Computed values

Task: estimate the vdW-DF2 result for FeCo2Ni4Au in Pmm2 (on the lattice of FeCo2Ni4Cu).
Answer: magnetic moment 0.99 μB per atom